Simulation summary

Compound  Symmetry  System  Functional  Remark  Result
4H-SiC  -  vacancy–germanium complex (V$_{\mathrm{C}}$–Ge$_{\mathrm{Si}}$), on the hexagonal site of Si and the quasi-cubic site of C, net spin 0 μB at charge +2 and 1 μB at charge +1  DFT-r2SCAN  such energies were too low in their lab check  vertical transition energy for radiative electron capture, initial charge state +2 0.93 eV; vertical optical ionization energy, electron to the conduction band, initial charge state +1 1.97 eV; vertical photoluminescence energy for hole capture at charge +1 0.64 eV; vertical excitation energy from the VBM to the defect level, initial charge state +2 1.68 eV
SiH$_{4}$* → SiH$_{3}$* + H* on Rh(211) already carrying 5.6 × 10¹⁴ Cl adatoms/cm²  -  1.07 nm² cell  RPBE//rev-vdW-DF2  an adsorbed state may be short-lived; only a state on top of the layer, and a chemisorbed one may have been missed; it may split as it lands; no saddle, as the path falls straight to the products; the reactant is unbound in this method, so this means little  E$_{a}$ along the proposed path (from the adsorbed reactant) 0.33 eV
non-crystalline In-Zn oxide of metal composition In:Zn = 1:5  -  Zn atom (bonded to 4 O; 3.06 Å from the defect) at an O vacancy (charge +2; the missing O was bonded to 1 In and 3 Zn; nearest metals Zn at 2.4 Å, Zn at 2.5 Å, Zn at 2.7 Å, Zn at 3.1 Å and In at 3.1 Å)  DFT-r2SCAN  such values missed their lab check; a learned potential made the glass; includes a lasting rearrangement of the glass  electric quadrupole interaction constant C_Q(⁶⁷Zn) 25.7 MHz; electric-field-gradient (EFG) asymmetry η 0.41
ordered Mg$_{0.125}$Zn$_{0.875}$Se  F-43m  scandium at the zinc position (Sc$_{\mathrm{Zn}}$), an ordered alloy, on the 4b site with 4 Se neighbours at a mean 2.47 Å  DD-RSH-CAM  -  closest scandium–selenium distance, charge state +1 2.56 Å; magnitude of the Sc displacement from its lattice site for defect charge +1 0.03 Å; closest scandium–selenium distance, charge state 0 2.63 Å; magnitude of the Sc displacement from its lattice site for defect charge 0 0.01 Å
alpha-Al$_{2}$O$_{3}$  R-3c  gallium–calcium complex (Ga$_{\mathrm{Al}}$–Ca$_{\mathrm{Al}}$), charge 0, spin 1/2, about C1 symmetry, nucleus: Al with 6 O at 1.81 to 2.03 Å, 2.0 Å from the atom with the most spin  DFT-HSE06  the isotropic part lacks core polarization  isotropic component of the aluminum-27 hyperfine interaction -14.5 MHz; ²⁷Al anisotropic hyperfine constant b (A∥ = a + 2b) -0.54 MHz
conversion of adsorbed Ru(acac)2(CO)$_{2}$ into adsorbed Ru(acac)2(CO) plus adsorbed CO on Ru(0001) covered beforehand with 7.5 O per nm²  -  1.59 nm² cell, acac: acetylacetonate  optB88-vdW//rev-vdW-DF2  the same calculation in rev-vdW-DF2 missed its lab check on clean surfaces' barriers  reaction barrier measured from the adsorbed reactant 0.36 eV; TS energy shift, covered minus clean surface, gas-referenced 1.15 eV
GaAs  -  hydrogen–copper complex (H$_{\mathrm{i}}$–Cu$_{\mathrm{Ga}}$), charge -1, atom: As with 1 H at 1.54 Å and 3 Ga at 2.45 Å, 1.5 Å from the defect  PBEsol ΔSCF on r2SCAN geometries  such values missed their lab check; one k-point can split like atoms by about 0.3 eV  As 3d core-level shift relative to the perfect crystal 0.05 eV
PbF$_{2}$ bulk  Fm-3m  etch reaction PbF2(s) + CO(g) → PbF2(CO)(g)  HSE06-D3(BJ)//r2SCAN+rVV10  only r2SCAN+rVV10 has a lab check's verdict  total reaction energy per atom removed 2.27 eV
uncovered (0001) face of titanium  -  O atom (in C5HF4O2; bonded to C, and to 3 Ti of the surface; one of 2 alike) of reacted hexafluoroacetylacetone (enol) (split into C5HF4O2 (on Ti), 2 × F (on Ti) and H (on Ti)), coverage 0.84 per nm²  r2SCAN on r2SCAN+rVV10 geometries  other products may be lower  ground-state Bader charge of O -1.29 e; q$_{Bader}$(O) with the core hole (hole charge included) -0.80 e; core-hole-induced increase in the adsorbate's Bader electron count (overestimates CT) 0.51; range (max − min) of O 1s shifts over like atoms in the initial-state approximation 0.16 eV
amorphous Ga-Zn oxide (Ga:Zn = 1:1)  -  metal atom (of those within 4 Å) whose 1s level changes most at an O vacancy (charge +2)  LAK ΔSCF on r2SCAN geometries  not checked against measurements; a learned potential made the glass; some sites include a lasting rearrangement of the glass  1σ scatter in ΔE$_{B}$(Ga 2p) over 9 sites where the atom is Ga 0.23 eV
AbbA BccB Ga$_{2}$SeTe homobilayer of GaSe-type layers, sequence Te-Ga-Ga-Se / Se-Ga-Ga-Te from the bottom up  -  sites lettered from the bottom, anions in capitals  rev-vdW-DF2  not checked against measurements; sensitive to the choice of valence shells  vertical separation between the closest atomic planes of neighboring layers 3.131 Å
RuCp2 adsorbed on bare anatase TiO2(001)  -  coverage 0.78 per nm², intact  ωB97M-V//r2SCAN+rVV10  not checked against measurements; the real surface's reconstruction is left out; the surface is metastable, as it has a lower form; a bond of the surface opens  E$_{ad}$ (negative values indicate attraction to the surface) -0.82 eV
amorphous In-Zn oxide (In:Zn = 1:2)  -  Zn atom (neighbours O at 1.95, 2.01, 2.18 and 2.44 Å; H at 1.63 Å; nearest metal Zn at 2.65 Å; 1.63 Å from the defect) at interstitial H (charge -1; as H on metal; nearest metals Zn at 1.6 Å, Zn at 1.7 Å, In at 2.8 Å, Zn at 2.8 Å and Zn at 3.3 Å)  LAK ΔSCF on r2SCAN geometries  not checked against measurements; a learned potential made the glass; usually not the lowest form at this charge; without the cell's charged background, about 0.2 eV higher per unit of positive charge  core-electron binding energy shift ΔCEBE of Zn 2p from the Zn mean in the defect-free film 0.47 eV
reaction iPr-dad* → CH3CH(CH3)NCHCHNC(CH3)CH3* + H* on Ni(111)  -  iPr-dad: 1,4-diisopropyl-1,4-diazabutadiene  harmonic transition-state theory on rev-vdW-DF2  this method missed its lab check on barriers  log10 of the forward rate coefficient in s⁻¹ at 200 °C 6.7; log10 of the forward rate coefficient in s⁻¹ at 300 °C 7.8; log10 of the forward rate coefficient in s⁻¹ at 400 °C 8.5; 300 °C reverse rate constant per site at unit coverages, log10(k/s⁻¹) 4.4; log10 γ at 300 °C, γ = reaction probability per gas-surface collision 0.0
bare (110)-oriented surface of rutile-structured SnO$_{2}$  -  surface Sn atom (bonded to 5 O, and to N of the adsorbate; 1.3 Å below the adsorbate-free surface's top heavy atom) beside reacted HfCp(NMe2)3 (split into C9H17HfN2 (on O) and C2H6N (on Sn)), coverage 0.78 per nm²  r2SCAN+rVV10  other products may be lower  shortest Sn–O bond length 2.10 Å; maximum bond distance r$_{max}$(Sn–O) 2.15 Å; bond length between surface Sn and adsorbate N 2.10 Å
zinc-blende Si$_{0.5}$Ge$_{0.5}$  F-43m  cobalt in an interstitial position (Co$_{\mathrm{i}}$), an ordered alloy, charge 0, spin 3/2, about Td symmetry, nucleus: Ge with 4 Si at 2.40 to 2.41 Å, 4.86 Å from the atom with the most spin, mean of 4 alike  DFT-HSE06  -  local spin population from Voronoi analysis 0.017 electrons; s-projected spin magnetization within the atom's PAW sphere 0.008 electrons; p-orbital spin population in the atom's PAW sphere 0.004 electrons